DFT results

DFT (PBEsol) gives TlAgGeSe$_{4}$ (space group I$\bar{4}$) (remark: without LO-TO splitting) an ω$_{max}$(Γ) of 265 1/cm. r2SCAN meta-GGA predicts that SrLaCo (space group Cmcm) has a cell volume per atom of 34.2 Å³ per atom. r2SCAN+D3(BJ)-ATM predicts that InNbO4 (space group F-43m) has a static relative permittivity of 4.0. MACE-MPA-0 (machine-learned potential) gives PtAl7 (space group P2/m) a cell volume per atom of 15.8 Å³ per atom. r2SCAN meta-GGA gives ZnSbSe (space group Pmn21) a near-Fermi-level density of states (DOS, window half-width ≈ 0.2 eV) of 0.303 states/eV per atom, an intraband plasma frequency ω$_{p}$ (isotropic average) of 4.162 eV and a ⟨ρλ⟩ (orientational average) of 21.86 10⁻¹⁶ Ω m². HSEsol predicts that ordered NaMg$_{0.5}$Hg$_{0.5}$F$_{3}$ (space group R3) (-0.5% uniaxial strain along [1-100]) has a calculated E$_{g}$ (direct) of 4.987 eV. DFT-LDA predicts that Pb$_{7}$S$_{5}$SeTe (space group R3m) (remark: doubtful: the gap is so narrow that the bands may be crossed or inverted) has a calculated E$_{g}$ (direct) of 0.089 eV. r2SCAN meta-GGA gives ZnGeO$_{3}$ (space group C2/m) (remark: without LO-TO splitting) an ω$_{max}$(Γ) of 790 1/cm. MGGAC gives TaHfSeTe$_{3}$ (space group P1) a near-Fermi-level density of states (DOS, window half-width ≈ 0.4 eV) of 0.460 states/eV per atom. r2SCAN meta-GGA gives ZnSn$_{2}$SSe$_{2}$ (space group P3m1) (remark: without LO-TO splitting) an ω$_{max}$(Γ) of 324 1/cm. vdW-DF3-opt1 gives ordered Mg$_{0.5}$Zn$_{0.5}$RbF$_{3}$ (space group Fm$\bar{3}$m) (remark: doubtful) a hole effective mass m$_{h}$* harmonically averaged over directions of 5.226 m_0. DFT (PBEsol) gives PdTa$_{4}$ (space group I4/mmm) a near-Fermi-level density of states (DOS, window half-width ≈ 0.2 eV) of 0.997 states/eV per atom, a Hill-averaged shear modulus G$_{H}$ of 53.10 GPa, an aggregate Young's modulus Y (VRH) of 147.2 GPa, a C11 of 266.7 GPa, a C12 of 219.1 GPa and a C13 of 173.6 GPa.